{"compound": "Rb2SiAs2(110) surface", "space_group": "Ibam", "method": "r2SCAN meta-GGA", "γ_surf [J m-2]": 0.20}
{"compound": "Rh(111) on TiN(001) (rock salt structure)", "method": "r2SCAN+rVV10", "interfacial cleavage energy [J m-2]": 3.06, "min(W_sep, 2γ_metal) [J m-2]": 3.06, "wetting angle [degrees]": 81.6, "interfacial separation [angstrom]": 2.18}
{"compound": "Fm-3m Ag(111) on Fm-3m Rb2Te(111)", "method": "r2SCAN+rVV10", "remark": "this method failed a lab check: work of separation", "work of separation (WoS) [J m-2]": 0.412}
{"compound": "hexagonal Lu(0001)/cubic Na2O(111) interface", "method": "r2SCAN+rVV10 with HSE06 band edges", "remark": "this method failed a lab check: a barrier's change between two metals on one substrate", "φBn [eV]": 0.583, "φBp [eV]": 3.01}
{"compound": "cubic Rb2TeCl6(110)/tetragonal CuInSe2(110) heterojunction", "method": "r2SCAN+rVV10 with HSE06 band edges", "VBM of the film relative to the substrate [eV]": -2.04, "CBM of the film relative to the substrate [eV]": 0.292}
{"compound": "Ra2CaO3", "space_group": "P-3m1", "method": "r2SCAN meta-GGA", "modulus of rigidity [GPa]": 35, "modulus of elasticity [GPa]": 92}
{"compound": "TiSe2 contact to MoSi2N4 monolayer", "method": "r2SCAN+rVV10", "unrelaxed work of separation W_sep [J m-2]": 0.297, "interfacial spacing [angstrom]": 3.37, "contact work function [eV]": 5.44, "change in E_vac after adding the 2D layer [eV]": -0.161}
{"compound": "cubic PbSe(110)/trigonal SiO2(01-11) heterojunction", "method": "r2SCAN+rVV10 with HSE06 band edges", "VBM of the film relative to the substrate [eV]": 3.65}
{"compound": "Fd-3m LaPt2(100) on Cmc21 MoP2(021)", "method": "r2SCAN+rVV10", "work of separation (WoS) [J m-2]": 2.47, "d_min (film–substrate) [angstrom]": 2.21, "ΔΦ (film relative to the substrate) [eV]": -0.787}
{"compound": "P4mm BaTiO3(100) on I-42m Cu2CdSnTe4(001)", "method": "r2SCAN+rVV10", "d_min (film–substrate) [angstrom]": 1.93}
{"compound": "amorphous AlScO3 on 4H-SiC", "method": "r2SCAN meta-GGA", "remark": "a learned potential made the glass", "density of the dielectric [g cm⁻³]": 3.22, "optical dielectric constant of the insulator": 3.32}
{"compound": "Zr2GeTe", "space_group": "P6_3/mmc", "method": "r2SCAN meta-GGA", "heat of formation [eV per atom]": -1.01}
{"compound": "TiSi2(001) (Fddd) deposited on cubic RuAl(110), lattice match 3", "method": "r2SCAN+rVV10", "work of separation (WoS) [J m-2]": 4.75, "d_min (film–substrate) [angstrom]": 2.27, "ΔΦ (film relative to the substrate) [eV]": -1.17}
{"compound": "cubic NdB6(111) deposited on tetragonal Mo2N(001)", "method": "r2SCAN+rVV10", "work of separation (WoS) [J m-2]": 2.31, "d_min (film–substrate) [angstrom]": 1.58, "ΔΦ (film relative to the substrate) [eV]": 0.293}
{"compound": "tetragonal PdSe(001) deposited on tetragonal Cu2ZnGeTe4(001)", "method": "r2SCAN+rVV10", "work of separation (WoS) [J m-2]": 0.969, "d_min (film–substrate) [angstrom]": 2.42}
{"compound": "trigonal SnSe2(0001) deposited on cubic SrTiO3(100)", "method": "r2SCAN+rVV10", "work of separation (WoS) [J m-2]": 0.420, "d_min (film–substrate) [angstrom]": 3.19}